Calculated properties

Q: What does SevenNet-l3i5 (machine-learned potential) give for hexagonal CNb<sub>2</sub>Si (space group #194) (remark: without LO-TO splitting)?
A: The ω<sub>max</sub>(Γ) is 522 cm-1.

Task: estimate the GGA-PBEsol result for PdSnS (space group Pca21) (remark: without LO-TO splitting).
Answer: ω<sub>max</sub>(Γ) 313 cm-1

Q: What does GGA-PBEsol give for trigonal CaGeO<sub>6</sub>Se (space group #149) (remark: without LO-TO splitting)?
A: The ω<sub>max</sub>(Γ) is 711 cm-1.

Q: What does PET-OMat-S (machine-learned potential) give for hexagonal Au<sub>3</sub>Ni<sub>8</sub>Pd (space group #187) (remark: without LO-TO splitting)?
A: The ω<sub>max</sub>(Γ) is 240 cm-1.

Q: What does PET-MAD-S 1.6 (machine-learned potential) give for trigonal Bi<sub>2</sub>O<sub>6</sub>Ra (space group #162) (remark: without LO-TO splitting)?
A: The ω<sub>max</sub>(Γ) is 554 cm-1.

Q: What does PET-OMat-S (machine-learned potential) give for monoclinic CoSi<sub>3</sub>Zr<sub>3</sub> (space group #12) (remark: without LO-TO splitting)?
A: The ω<sub>max</sub>(Γ) is 412 cm-1.

Task: estimate the PET-OMat-S (machine-learned potential) result for tetragonal GeMoN<sub>4</sub>Na<sub>2</sub> (space group #82) (remark: without LO-TO splitting).
Answer: ω<sub>max</sub>(Γ) 931 cm-1

In the lab, unstrained As (A7, R-3m) shows a highest zone-centre phonon of 257 cm⁻¹ (A1g mode, approximate, Raman spectroscopy).
Q: What does LDA give for gray As ([1-100] axis strained uniaxially by +2%) (remark: without LO-TO splitting)?
A: The ω<sub>max</sub>(Γ) is 234 cm-1.

Task: estimate the MACE-MPA-0 (machine-learned potential) result for hexagonal AsC<sub>2</sub>Cr<sub>4</sub>Ge (space group #187) (remark: without LO-TO splitting).
Answer: ω<sub>max</sub>(Γ) 459 cm-1

Task: estimate the MACE-MPA-0 (machine-learned potential) result for tetragonal FePdTi<sub>2</sub> (space group #123) (remark: without LO-TO splitting).
Answer: ω<sub>max</sub>(Γ) 252 cm-1

Task: estimate the SevenNet-l3i5 (machine-learned potential) result for rhombohedral O<sub>12</sub>Sm<sub>6</sub>Ta (space group #148) (remark: without LO-TO splitting).
Answer: ω<sub>max</sub>(Γ) 689 cm-1

Q: What does GGA-PBEsol give for orthorhombic BaNaTe<sub>3</sub>Y (space group #63) (remark: without LO-TO splitting)?
A: The ω<sub>max</sub>(Γ) is 238 cm-1.